Computed values

1. ordered Mg$_{0.5}$Zn$_{0.5}$O, (001)-oriented film, approx. thickness: 9 Å, orientation: {100} (parent cubic basis), substitution: Cu for outermost Zn: GGA-PBE mean distance to the nearest neighbour 2.117 Å, height between the outermost atoms 6.599 Å, distance from a replaced site to the nearest atom of the rest of the film 2.142 Å
2. Hf$_{2}$TiS$_{6}$ [C2/m, No. 12], free-standing 2D crystal, 1 monolayer: r²SCAN+D3(BJ) mean distance to the nearest neighbour 2.476 Å, height between the outermost atoms 2.917 Å, lattice constant a 3.563 Å, lattice constant b 18.48 Å
3. InSb$_{3}$Te$_{6}$ [Cm, No. 8], free-standing 2D crystal, N = 2 layers: PBE+D3(BJ) mean distance to the nearest neighbour 2.984 Å, height between the outermost atoms 17.28 Å, mean spacing of the layers 9.950 Å
4. BeZnSe$_{2}$ [I$\bar{4}$2d, No. 122], (110) face, 3.9 Å slab: GGA-PBE mean distance to the nearest neighbour 2.218 Å, distance between the film's outermost nuclei 2.567 Å, shortest distance between two atoms 2.147 Å
5. VTaC$_{2}$ [R$\bar{3}$m, No. 166], (11$\bar{2}$0) face, 9.2 Å slab: GGA-PBE mean distance to the nearest neighbour 2.085 Å, distance between the film's outermost nuclei 7.758 Å, shortest distance between two atoms 1.955 Å
6. Li$_{2}$Sn$_{5}$ [P4/mbm, No. 127], (100) face, 5.1 Å slab: GGA-PBEsol mean distance to the nearest neighbour 2.898 Å, distance between the film's outermost nuclei 2.682 Å, shortest distance between two atoms 2.865 Å
7. NiTeSe [P3m1, No. 156], (11$\bar{2}$0) face, 5.6 Å slab: GGA-PBEsol mean distance to the nearest neighbour 2.358 Å, distance between the film's outermost nuclei 3.752 Å, shortest distance between two atoms 2.288 Å
8. K$_{2}$MoCl$_{6}$ [Fm$\bar{3}$m, No. 225], (111) face, 16.8 Å slab: GGA-PBEsol mean distance to the nearest neighbour 2.585 Å, distance between the film's outermost nuclei 13.99 Å, shortest distance between two atoms 2.357 Å
9. ZrPCl [P3m1, No. 156], free-standing 2D crystal, N = 3 layers: PBE+D3(BJ) mean distance to the nearest neighbour 2.578 Å, height between the outermost atoms 15.00 Å, mean spacing of the layers 5.966 Å
10. In$_{3}$Ga$_{2}$P$_{2}$As$_{3}$ [R3m, No. 160], (11$\bar{2}$0) face, 8.3 Å slab: r²SCAN mean distance to the nearest neighbour 2.474 Å, distance between the film's outermost nuclei 7.157 Å, shortest distance between two atoms 2.315 Å
11. periclase (MgO), (001) face, 4.2 Å slab: GGA-PBE mean distance to the nearest neighbour 2.127 Å, distance between the film's outermost nuclei 2.187 Å, shortest distance between two atoms 2.127 Å
12. ordered Zr$_{0.5}$Ti$_{0.5}$ [P$\bar{3}$m1, No. 164], (10$\bar{1}$0) face, 7.9 Å slab: GGA-PBEsol mean distance to the nearest neighbour 2.864 Å, distance between the film's outermost nuclei 6.322 Å, shortest distance between two atoms 2.780 Å
13. MoTe2 [P21/m], sheet, 2 layers: PBE+D3(BJ) mean distance to the nearest neighbour 2.732 Å, height between the outermost atoms 10.88 Å, mean spacing of the layers 6.750 Å
14. IrCuAl4 [I422], (100) surface, 6.1 Å film: GGA-PBE mean distance to the nearest neighbour 2.474 Å, distance between the film's outermost nuclei 5.070 Å, shortest distance between two atoms 2.448 Å
15. PtNiGe$_{2}$ [Pmn2$_{1}$, No. 31], (100) face, 5.4 Å slab: GGA-PBEsol mean distance to the nearest neighbour 2.372 Å, distance between the film's outermost nuclei 3.565 Å, shortest distance between two atoms 2.301 Å
16. NbV [Cmmm], (010) surface, 9.3 Å film: GGA-PBE mean distance to the nearest neighbour 2.651 Å, distance between the film's outermost nuclei 6.938 Å, shortest distance between two atoms 2.627 Å